Calculated properties

gas-phase dissociative electron attachment e⁻ + SnH2(NMe2)2 → SnH(NMe2)2 + H⁻; CCSD(T)//ωB97X-D3(BJ) (remark: not checked against measurements); thermochemical threshold energy at 0 K: 2.27 eV
RhCl(PF3)* → RhCl* + PF3* on Rh(100); harmonic transition-state theory on r2SCAN+rVV10//rev-vdW-DF2 (remark: the same calculation in rev-vdW-DF2 missed its lab check on barriers; an earlier saddle may be higher); log10 of the forward rate constant in s⁻¹ (200 °C): 12.5; log10 of the forward rate constant in s⁻¹ (300 °C): 12.4; log10 of the forward rate constant in s⁻¹ (400 °C): 12.4; log10 of the backward rate constant in s⁻¹ (300 °C, per site at unit coverages): 11.3
inward diffusion of O at the Ni/Si-terminated NiSi(010) surface, axes b < a < c, 1.7 O atoms/nm², from its most stable site up to 2.15 Å deep to that 2.15 to 4.3 Å deep; RPBE on rescaled rev-vdW-DF2 geometries (remark: not checked against measurements; the saddle leads to a state with a displaced host atom); overall barrier (without zero-point energy): 0.60 eV
Si(100)-(2×1), with one NH2 and one H on each dimer, and every NH2 on the same side of the row, C atom (bonded to 2 H, C and Ga; one of 3 alike) of intact adsorbed GaEt3, coverage 0.85 per nm²; HSE06 ΔSCF on r2SCAN+rVV10 geometries (remark: its lab check passed, but had no case like this); core-level C 1s binding energy (from the vacuum level of the adsorbate-free surface, calibrated to one measured line): 287.46 eV